{"compound": "V_O near the interface of amorphous HfO2 deposited on monolayer MoS2", "system": "a-HfO2 side, 4.2 Å from interface 1, site with 3 Hf nearest neighbors", "method": "HSE06+D3(BJ)", "remark": "one site in one model", "net magnetic moment (spin only) in charge state +1 [Bohr magnetons]": 1, "d(Hf–Hf), shortest across the vacancy in the +1 charge state [angstrom]": 3.43, "Hirshfeld spin moment of the Hf atom carrying the most spin, charge state +1 [Bohr magnetons]": 0.30}
{"compound": "Al substituting for Co at the Σ5 (310)[001] symmetric tilt grain boundary in fluorite CoSi2", "system": "solute coverage 1.12 atoms/nm²", "method": "DFT (r2SCAN)", "remark": "a lower structure may exist", "d_min(Al-Co) [angstrom]": 2.44, "d_min(Al-Si) [angstrom]": 2.45, "Bader partial charge on the Al solute [e]": 2.06, "expansion normal to the boundary relative to the clean boundary [angstrom]": 0.03}
{"compound": "HfO2", "space_group": "Pca21", "system": "F on O's site, on the O site with 3 Hf neighbours at a mean 2.10 Å, net spin 0 μB at charge +1 and 1 μB at charge 0", "method": "DD-r2SCAN", "remark": "one charge is never the lowest (negative U); the host itself traps this carrier about as well", "(+/0) level relative to the valence band maximum [eV]": 6.10, "(+/0) level's depth below the conduction band minimum [eV]": 0.77}
{"compound": "surface reaction CH2NH2(ads) → CHNH2(ads) + H(ads) on the Mo/N-terminated (001) plane of β-Mo2N", "method": "rev-vdW-DF2", "remark": "this method missed its lab check; the program warned about an electronic state", "transition-state energy relative to the adsorbed reactant [eV]": 0.71}
{"compound": "amorphous Al2O3 surface at a coverage of 7.2 OH per nm²", "system": "O atom (bonded to C, and to Al of the surface) of intact adsorbed butanal, adsorbate coverage of 0.90 per nm²", "method": "r2SCAN+rVV10", "remark": "one small patch, and a learned potential made the glass; the surface is metastable, as it has a lower form", "bond length d(O-C) [angstrom]": 1.23, "O–Al bond length to the surface [angstrom]": 1.98, "height z (z = 0 at the top heavy atom of the adsorbate-free surface) [angstrom]": -0.1}
{"compound": "a-InGaZnO4 (low density, 5.24 g/cc)", "system": "Ga atom (with a share of the trapped electrons; neighbours O at 1.85, 1.85 and 1.87 Å; nearest metal Zn at 2.55 Å; 1.63 Å from the defect) at an O vacancy (charge 0; the missing O was bonded to 1 Ga and 2 Zn; nearest metals Zn at 1.4 Å, Zn at 1.6 Å, Ga at 1.6 Å, Zn at 3.5 Å and Ga at 3.6 Å)", "method": "HSE06 on r2SCAN geometries", "remark": "such values missed their lab check; a learned potential made the glass", "⁷¹Ga quadrupole coupling C_Q (eQV_zz/h) [MHz]": 9.9, "quadrupole asymmetry parameter η": 0.38}
{"compound": "Ru substituting for one Ir atom 0.7 Å beneath the stepped Ir(211) surface", "method": "rev-vdW-DF2", "remark": "this method missed its lab check on pure metals", "substitution energy of Ru for Ir relative to bulk Ru and bulk Ir [eV]": 0.04, "impurity segregation energy, E(this site) − E(same site type 4.6 Å deep) [eV]": 0.21}
{"compound": "the second intermediate in the aqueous cleavage of the Ga-O bond of GaF2(H2O)-OGa(OH)2(H2O) (a cluster model of Ga2O3) by H3PO4", "system": "3 further explicit waters, etchant at 1 mol/L, a path on which the metal first binds the new group; at this point: with the bond whole and a new group other than water on the metal", "method": "B3LYP-D4/C-PCM", "Ga-O bond distance (bond to the leaving group) [angstrom]": 2.000}
{"compound": "cyclo[CH2CH2CH2CH2CH2] adsorbed on Al-terminated γ-TiAl(110)", "method": "optB88-vdW//rev-vdW-DF2", "remark": "the same calculation in rev-vdW-DF2 missed its lab check on binding energies", "harmonic ΔG_ads at 200 °C, 10 Pa [eV]": 0.68, "harmonic ΔG_ads at 300 °C, 10 Pa [eV]": 0.90, "harmonic ΔG_ads at 400 °C, 10 Pa [eV]": 1.12}
{"compound": "gaseous Ta(OH)3", "system": "name: trihydroxotantalum", "method": "CCSD(T)//ωB97X-D3(BJ)", "remark": "not checked against measurements; the ion is at best metastable", "adiabatic electron affinity (EA_a) [eV]": 0.02, "vertical detachment energy (VDE) of the anion [eV]": 0.72}
{"compound": "aqueous conversion of [Ti(C6H4O2)(OH)3(H2O)]⁻ (distorted octahedral, singlet, ligand bound by 2 phenolic O) to [Ti(C6H4O2)(OH)3]⁻ (trigonal bipyramidal, singlet, ligand bound by 2 phenolic O)", "system": "balanced by liquid water; ligand, in any protonation state: catecholate", "method": "PBE0-D3(BJ)/SMD//B3LYP-D4 with no outer waters", "remark": "not checked against measurements", "standard Gibbs free energy change at 25 °C [kJ/mol]": -10.0}
{"compound": "the gas-phase reaction [CH3][N]1[SiH]2[N]([CH3])[C]12[CH3] → [CH3][N]1[SiH]2[N][C]12[CH3] + CH3", "method": "a collision-limit estimate on PBE0-D3(BJ) with Lindemann falloff", "remark": "not checked against measurements", "common logarithm of an upper bound to k in s⁻¹ at 300 °C, N2 bath gas at 100 Pa": -6.5}
{"compound": "unsaturated bond on a C atom bonded to three Si atoms, close to the interface of SiO2 on 4H-SiC(11-20)", "system": "0.8 Å into the 4H-SiC from interface 2, total charge 0, reaction: C• + H2 → C-H + H", "method": "RPBE", "remark": "one path at one site in one model; the same calculation in HSE06 missed its lab check", "forward reaction barrier [eV]": 0.89, "reverse barrier [eV]": 0.52, "reaction energy, ΔE [eV]": 0.37}
{"compound": "isolated ZnO(11-20) slab of 10 cation planes built from the P6_3mc wurtzite phase", "system": "1 HF adsorbed on each surface per 29 Å² cell", "method": "one-shot HSE06 on r2SCAN+rVV10 orbitals and geometries", "remark": "not checked against measurements; sensitive to the arrangement of H", "ionisation potential shift relative to the clean slab (measured from the bulk valence band maximum, averaged over the two faces) [eV]": 0.87}
{"compound": "wurtzite GaN co-doped with Ca (8.33% of cation sites) and Ta (4.17% of cation sites)", "system": "fully relaxed, one Ga42Ca4Ta2N48 SQS, uniform switching through the layered hexagonal (P6_3/mmc) structure", "method": "DFT (r2SCAN)", "remark": "not checked against measurements", "ferroelectric switching barrier [meV per formula unit]": 382.5, "energy of the polarization-reversed state with respect to the starting state, for a fixed dopant arrangement [meV per formula unit]": 4.2, "Ps along c (ΔP/2) [μC/cm2]": 126.2}
{"compound": "CH3C(CH)NCCHN adsorbed on Al/Co-terminated CoAl(110)", "method": "rev-vdW-DF2", "remark": "this method missed its lab check", "formation energy (gas-phase references: CH4, NH3, H2) [eV]": 5.50}